Calculated properties

With WC, we obtain for tetragonal ordered Ta$_{0.2}$Nb$_{0.8}$Mn(101) surface (No. 123) (11.9 Å film) a density of states within about 0.2 eV of the Fermi level of 0.791 states/eV per atom.
Calculations on a (100) film of Ni2AgSn (about 9 Å thick ({0001} on the underlying hexagonal axes), with Sb for the outermost Sn) with HSE12 yield a density of states within about 0.2 eV of the Fermi level of 0.357 states/eV per atom.
Calculations on a 2D form of orthorhombic GeScSe$_{3}$ (No. 36) (1 layer) with r²SCAN yield a density of states within about 0.2 eV of the Fermi level of 0.233 states/eV per atom.
Calculations on hexagonal Ge$_{2}$Mn$_{6}$P(10-10) surface (No. 189) (16.4 Å film) with r²SCAN yield a density of states within about 0.2 eV of the Fermi level of 0.335 states/eV per atom, a spin polarisation near the Fermi level of -21.72 % and a largest spin moment on one atom of 3.749 μB.
Calculations on the (100) surface of ZrPd3 (I4/mmm) (4.0 Å film) with LDA yield a density of states within about 0.2 eV of the Fermi level of 0.790 states/eV per atom.
Calculations on tetragonal CuLaPdSn$_{2}$ (No. 129) with HISS yield a density of states within about 0.2 eV of the Fermi level of 0.322 states/eV per atom.
Calculations on tetragonal AgAuGe$_{2}$La (No. 119) with HSE yield a density of states within about 0.2 eV of the Fermi level of 0.220 states/eV per atom.
Calculations on a (001) film of Rh4Pd (about 14 Å thick ({110} on the underlying cubic axes), with Co for the outermost Rh) with HISS yield a density of states within about 0.2 eV of the Fermi level of 0.348 states/eV per atom, a spin polarisation near the Fermi level of -51.80 % and a largest spin moment on one atom of 2.474 μB.
Calculations on the (001) surface of Cu6Zn5Ge (P2/m) (19.1 Å film) with HSE yield a density of states within about 0.2 eV of the Fermi level of 0.233 states/eV per atom.
Calculations on tetragonal N$_{3}$Zr$_{4}$ (No. 139) with HSEsol yield a density of states within about 0.2 eV of the Fermi level of 0.375 states/eV per atom.
With rev-vdW-DF2, we obtain for the (110) surface of Ca5RhPd4 (P4/mmm) (9.9 Å film) a density of states within about 0.2 eV of the Fermi level of 0.401 states/eV per atom.
Calculations on a (0001) thin film of Li (about 15 Å thick, with Mg for the outermost Li) with LDA yield a density of states within about 0.2 eV of the Fermi level of 0.529 states/eV per atom.
Calculations on a (010) film of Sc3As2S (about 8 Å thick, with Al for the outermost Sc) with BEEF-vdW yield a density of states within about 0.2 eV of the Fermi level of 0.187 states/eV per atom.
With mBEEF, we obtain for orthorhombic LaMg$_{2}$Y$_{2}$ (No. 63) a density of states within about 0.2 eV of the Fermi level of 1.164 states/eV per atom.
Calculations on dhcp FeH(11-20) surface (5.2 Å film) with r²SCAN yield a density of states within about 0.2 eV of the Fermi level of 0.368 states/eV per atom, a spin polarisation near the Fermi level of -56.16 % and a largest spin moment on one atom of 2.702 μB.
Calculations on tetragonal Ge$_{2}$MoSi$_{4}$W$_{2}$(110) surface (No. 107) (4.6 Å film) with r²SCAN yield a density of states within about 0.2 eV of the Fermi level of 0.650 states/eV per atom.